Simulation summary

LC-ωPBE-D3(BJ)/SMD//B3LYP-D4 run on aqueous cleavage of the Ti-N bond of Ti(OH)3-NHTi(OH)3 (a cluster model of the oxidised surface of a nitride of Ti) by HF2⁻ with NH4⁺, 3 further explicit waters, etchant at 1 mol/L, its parts already together, a path on which the metal first binds the new group (remark: this method missed its lab check; the change with temperature is unreliable; the metal has fewer neighbors than in many solids, so may react far more easily than its film; the metal may hold too few waters; ωB97M-V's barriers on metals are below measured ones; forms with a further bridge, which can be much lower, were left out) finished: log10 of the per-bond transition state theory rate in s⁻¹ at 80 °C with 1 M preformed etchant complex = 9.2
r²SCAN+rVV10 run on GaF3(01-12) at its fivefold site, reaction Ga* + 3 F* + 2 HCl(g) → Ga vacancy + GaFCl2(g) + 2 HF(g) at a top Ga atom (originally bonded to 5 F), 2.01 nm² cell (remark: this method missed its lab check on which materials etch) finished: overall reaction energy per atom removed = 3.96 eV
LAK + Boltzmann transport with a constant mean free path run on B19 IrMo, r2SCAN structure, axes b < a < c (remark: the same calculation in r2SCAN missed its lab check) finished: 295 K ordinary Hall coeff. (low field, B along a, − for electrons, + for holes) = 1.88 ×10⁻¹⁰ m³/C, weak-field ordinary Hall coefficient at 295 K with the magnetic field along the b axis = 1.55 ×10⁻¹⁰ m³/C, ordinary Hall coefficient R_0 in the low-field limit (T = 295 K, H ∥ c, negative for electrons) = 0.681 ×10⁻¹⁰ m³/C, direction-averaged ordinary low-field Hall coefficient R_H at 295 K (negative for electrons) = 1.37 ×10⁻¹⁰ m³/C
r²SCAN+rVV10//rev-vdW-DF2 run on conversion of adsorbed Al(CH₃)₂Cl and adsorbed ScI₃ into adsorbed Al(CH₃)₂ClI and adsorbed ScI₂ on Al/Sc-terminated Al₃Sc(111) (remark: this method puts whole depositions too far uphill) finished: energy of reaction with all species adsorbed separately = 1.08 eV
RPBE on r²SCAN geometries run on Ru in Fm-3m, Sc on Ru's site at the coherent twin boundary on (111) (remark: not checked against measurements; the reference site may not be converged) finished: segregation energy at the site closest to the fault plane (negative = bound) = 0.214 eV, ΔE_seg (most favorable site near the fault, negative = segregation favored) = -0.109 eV
scalar-relativistic CCSD(T) run on isolated system of one neutral strontium atom and one neutral zirconium atom, lowest electronic state found, head-on collision, by centre-of-mass energy (remark: not checked against measurements) finished: minimum approach distance at an energy of 3 eV = 2.085 Å, minimum approach distance at an energy of 10 eV = 1.780 Å, minimum approach distance at an energy of 30 eV = 1.491 Å, minimum approach distance at an energy of 100 eV = 1.182 Å, minimum approach distance at an energy of 300 eV = 0.911 Å, minimum approach distance at an energy of 1000 eV = 0.645 Å
PW6B95-D3(BJ)//ωB97X-D3(BJ) run on gaseous MnCp2 (remark: a ground state's spin is unsure) finished: energy of the doublet relative to the sextet = 16.5 kJ/mol
harmonic transition-state theory on RPBE//rev-vdW-DF2 run on elementary step SiH₂I* → SiHI* + H* at the Ni/Si-terminated (111) surface of NiSi finished: log10 of the forward rate coefficient in s⁻¹ at 200 °C = 6.4, log10 of the forward rate coefficient in s⁻¹ at 300 °C = 7.5, log10 of the forward rate coefficient in s⁻¹ at 400 °C = 8.3, common logarithm of the rate constant of the back reaction in s⁻¹ per site, at 300 °C and unit coverages = 3.2